compound; symmetry; theory; ΔHf [eV/atom]
Li7Mn5O12; P-1, No. 2; r2SCAN+U; -2.17
Sr2Zn3SnGe4; P-4m2; r2SCAN; -0.33
Mn6Ge2N; P-4m2, No. 115; r2SCAN; -0.27
KZnMnBr5; C2/c, No. 15; r2SCAN+U+rVV10; -1.34
InNpO4; Cmmm, No. 65; r2SCAN+U; -2.65
SnSiF6; Fm-3m, No. 225; r2SCAN; -2.98
Ni2CuZn; P4/mmm, No. 123; r2SCAN; -0.10
Mo6ZnSi; Pm-3; r2SCAN; -0.17
LiMnS2; Pnnm; r2SCAN; -1.17
TlMnAlF6; Imma, No. 74; r2SCAN+U; -3.17
K3La2ScS6; C2/m, No. 12; r2SCAN+rVV10; -2.13
Ba2CaAmO6; P21/c, No. 14; r2SCAN; -2.89
Sr3PdPt8; R-3m, No. 166; r2SCAN; -0.74
RbNdW2O8; C2/c, No. 15; r2SCAN; -2.75
Ti6MnGe2; P-62m, No. 189; r2SCAN; -0.42
Y3Ag3TeS8; R-3m, No. 166; r2SCAN; -1.21
K3CaPu2O6; C2/m; r2SCAN+U; -2.78
La2NiZn3Ge4; P-4m2, No. 115; r2SCAN; -0.55
Li4CrU3S8; C2/m, No. 12; r2SCAN; -1.61
CeGd4N5; I4/m, No. 87; r2SCAN; -1.77
Ag6SbBr12; R-3; r2SCAN+rVV10; -0.40
C13H9BF2N2S; Cc, No. 9; r2SCAN+rVV10; -0.28
CuBi2; C2/m, No. 12; r2SCAN+rVV10; 0.14
Fe2CoZnC; C2/m, No. 12; r2SCAN; 0.11
TlGaZrCl6; P-31c, No. 163; r2SCAN+rVV10; -1.65
CsKMgH4; Cmcm, No. 63; r2SCAN; -0.32
Ba2AuGa5; Cmcm, No. 63; r2SCAN; -0.55
Pd12PtBi3; P4/mmm; r2SCAN; -0.19
FrNa2TaSe4; I-42m, No. 121; r2SCAN+rVV10; -1.20
RbKCuCl4; P21/m, No. 11; r2SCAN+U+rVV10; -1.59
B4TeO8; C2/c; r2SCAN; -2.19
Zn2Co3O8; P-1, No. 2; r2SCAN+U; -1.15